At the rev-vdW-DF2//r2SCAN+rVV10 level, the etch step (*O)SiF3 + HCl(g) + NH3(g) → *OH + NH3(g) + SiClF3(g) (HCl breaking the last Si-O back bond, with NH3 as the proton's relay; once the site has reacted with 2 HF) on OH-terminated SiO2(101) (α-cristobalite, single silanols, 4.9 OH nm⁻²) (1.63 nm² cell) (remark: r2SCAN+rVV10 missed its lab check on barriers; a better way to the gas may need less; a higher saddle may lie on the way; a proton is already shared or passed in the adsorbed state; the saddle covers only a later part of the step) shows an overall barrier (largest rise from any state to a later one, desorption included) of 2.41 eV.